Calculated properties

Formula & Space group & lab value & Functional & Remark & Result \\
\hline
Cr$_3$SrSi & P4/nmm & - & r²SCAN & - & site magnetic moment (max.) 2.99 μB; magnetic polarization J 0.00 T \\
VTi$_2$O$_6$ & P2$_1$/c & - & r²SCAN+U & the magnetic order is undecided & site magnetic moment (max.) 0.76 μB; magnetic polarization J 0.13 T; E(lowest non-FM order) − E(FM) 0.0 meV per magnetic atom \\
CoLi$_2$O$_2$ & I4$_1$/acd & - & r²SCAN+U & - & site magnetic moment (max.) 2.41 μB; magnetic polarization J 0.00 T; E(lowest non-FM order) − E(FM) -69 meV per magnetic atom \\
BaNi2Al & Cmme & - & r²SCAN & the magnetic order is undecided & site magnetic moment (max.) 0.05 μB; magnetic polarization J 0.00 T; abs((N_↑ − N_↓)/(N_↑ + N_↓)) at E$_F$ 0.00 % \\
V$_2$MnO$_4$ & I4$_1$/a & V2MnO4 (spinel, Fd-3m): saturation moment per atom = 0.293 μB & r²SCAN+U & - & site magnetic moment (max.) 4.02 μB; magnetic polarization J 0.15 T; E(lowest non-FM order) − E(FM) -27 meV per magnetic atom \\
La3ScGe3 & Cc & - & r²SCAN & the magnetic order is undecided & site magnetic moment (max.) 0.17 μB; magnetic polarization J 0.04 T; abs((N_↑ − N_↓)/(N_↑ + N_↓)) at E$_F$ 10 % \\
Mn$_7$Ti$_5$N$_2$ & I$\bar{4}$m2 & - & r²SCAN & the magnetic order is undecided & site magnetic moment (max.) 3.02 μB; magnetic polarization J 0.00 T; abs((N_↑ − N_↓)/(N_↑ + N_↓)) at E$_F$ 0.00 % \\
MoMn$_2$MgO$_6$ & Pna2$_1$ & - & r²SCAN+U & - & site magnetic moment (max.) 4.11 μB; E(lowest non-FM order) − E(FM) -27 meV per magnetic atom \\
MnZn2Ga2P4 & Cm & - & r²SCAN+rVV10 & - & site magnetic moment (max.) 3.98 μB; magnetic polarization J 0.00 T; E(lowest non-FM order) − E(FM) -143 meV per magnetic atom \\
WMn$_2$O$_7$ & P2$_1$/c & - & r²SCAN+U+rVV10 & - & site magnetic moment (max.) 2.54 μB; magnetic polarization J 0.00 T; E(lowest non-FM order) − E(FM) -10 meV per magnetic atom \\
Zn$_2$Fe$_4$Ba$_3$As$_4$P$_2$ & I$\bar{4}$m2 & - & r²SCAN & - & site magnetic moment (max.) 3.03 μB; magnetic polarization J 0.00 T; abs((N_↑ − N_↓)/(N_↑ + N_↓)) at E$_F$ 0.00 %; E(lowest non-FM order) − E(FM) -220 meV per magnetic atom \\
NbBiSb$_2$Te$_6$ & P31m & - & r²SCAN+rVV10 & the magnetic order is undecided & site magnetic moment (max.) 0.49 μB; magnetic polarization J 0.02 T; abs((N_↑ − N_↓)/(N_↑ + N_↓)) at E$_F$ 6 %; E(lowest non-FM order) − E(FM) 0.0 meV per magnetic atom \\
Ti$_2$Si$_2$O$_7$ & P2$_1$/c & - & r²SCAN+U & - & site magnetic moment (max.) 0.72 μB; magnetic polarization J 0.00 T; E(lowest non-FM order) − E(FM) -2 meV per magnetic atom \\
Mo$_6$CoZn$_5$O$_{24}$ & P$\bar{4}$m2 & - & r²SCAN+U & the magnetic order is undecided & site magnetic moment (max.) 2.50 μB; magnetic polarization J 0.03 T; E(lowest non-FM order) − E(FM) 0.0 meV per magnetic atom \\
NbCoSr$_3$N$_4$ & P$\bar{1}$ & - & r²SCAN & - & site magnetic moment (max.) 1.35 μB; magnetic polarization J 0.00 T \\
In$_3$Co$_3$P$_4$ & Cmc2$_1$ & - & r²SCAN+rVV10 & the magnetic order is undecided & site magnetic moment (max.) 0.22 μB; magnetic polarization J 0.03 T; abs((N_↑ − N_↓)/(N_↑ + N_↓)) at E$_F$ 3 %; E(lowest non-FM order) − E(FM) 2 meV per magnetic atom \\
Ir$_2$CuO$_5$ & Pmma & - & r²SCAN & - & site magnetic moment (max.) 0.38 μB; magnetic polarization J 0.02 T; abs((N_↑ − N_↓)/(N_↑ + N_↓)) at E$_F$ 14 % \\
IrFe$_2$MnO$_6$ & R3 & - & r²SCAN+U & - & site magnetic moment (max.) 3.88 μB; E(lowest non-FM order) − E(FM) -134 meV per magnetic atom \\
Fe$_3$N$_2$S & Imm2 & - & r²SCAN & - & site magnetic moment (max.) 3.11 μB; magnetic polarization J 0.00 T; abs((N_↑ − N_↓)/(N_↑ + N_↓)) at E$_F$ 0.00 %; E(lowest non-FM order) − E(FM) -368 meV per magnetic atom \\
ZnCr$_2$ & I4/mmm & - & r²SCAN & - & site magnetic moment (max.) 2.75 μB; magnetic polarization J 0.00 T; E(lowest non-FM order) − E(FM) -459.6 meV per magnetic atom \\
Ta4Co8CuAl3 & Pm-3m & - & r²SCAN & - & site magnetic moment (max.) 1.25 μB; magnetic polarization J 0.00 T; abs((N_↑ − N_↓)/(N_↑ + N_↓)) at E$_F$ 0.00 %; E(lowest non-FM order) − E(FM) -7 meV per magnetic atom \\
Sc$_3$GdO$_6$ & P2$_1$/m & - & r²SCAN & - & site magnetic moment (max.) 6.87 μB; magnetic polarization J 0.00 T; E(lowest non-FM order) − E(FM) -2 meV per magnetic atom \\
Rh$_2$Nb$_3$As$_2$ & P$\bar{3}$ & - & r²SCAN+rVV10 & the magnetic order is undecided & site magnetic moment (max.) 0.12 μB; magnetic polarization J 0.01 T; abs((N_↑ − N_↓)/(N_↑ + N_↓)) at E$_F$ 2 %; E(lowest non-FM order) − E(FM) 1 meV per magnetic atom \\
IrN$_2$O$_7$ & P1 & - & r²SCAN+rVV10 & the magnetic order is undecided & site magnetic moment (max.) 0.58 μB; magnetic polarization J 0.06 T; abs((N_↑ − N_↓)/(N_↑ + N_↓)) at E$_F$ 1 %; E(lowest non-FM order) − E(FM) -1 meV per magnetic atom \\
Cu2Co3O5 & P3m1 & - & r²SCAN & - & site magnetic moment (max.) 2.16 μB; magnetic polarization J 0.00 T; E(lowest non-FM order) − E(FM) -157 meV per magnetic atom \\
CuSrS$_2$O$_6$ & P$\bar{1}$ & - & r²SCAN & - & site magnetic moment (max.) 0.46 μB; magnetic polarization J 0.00 T; E(lowest non-FM order) − E(FM) -16 meV per magnetic atom \\
Cu3Ni2Al3S8 & P1 & - & r²SCAN & the magnetic order is undecided & site magnetic moment (max.) 1.28 μB; magnetic polarization J 0.00 T \\
Mo2CoB2 & P4/mbm & - & r²SCAN & the magnetic order is undecided & site magnetic moment (max.) 1.23 μB; magnetic polarization J 0.00 T; abs((N_↑ − N_↓)/(N_↑ + N_↓)) at E$_F$ 0.00 %; E(lowest non-FM order) − E(FM) -3 meV per magnetic atom \\
Ti$_2$O$_3$ & C2/c & - & r²SCAN+U & - & site magnetic moment (max.) 0.63 μB; magnetic polarization J 0.00 T; E(lowest non-FM order) − E(FM) -56 meV per magnetic atom \\
AgCrZr$_2$ & P4/nmm & - & r²SCAN & - & site magnetic moment (max.) 2.89 μB; magnetic polarization J 0.00 T; abs((N_↑ − N_↓)/(N_↑ + N_↓)) at E$_F$ 0.00 % \\
Ni$_3$CoMn$_3$Mg & Pmmm & - & r²SCAN & - & site magnetic moment (max.) 3.54 μB; magnetic polarization J 1.65 T; abs((N_↑ − N_↓)/(N_↑ + N_↓)) at E$_F$ 96 %; E(lowest non-FM order) − E(FM) 53 meV per magnetic atom \\
Hf3Ti2Co2Pd13 & P4/mmm & - & r²SCAN & the magnetic order is undecided & site magnetic moment (max.) 1.62 μB; magnetic polarization J 0.00 T; abs((N_↑ − N_↓)/(N_↑ + N_↓)) at E$_F$ 0.00 %; E(lowest non-FM order) − E(FM) -1 meV per magnetic atom \\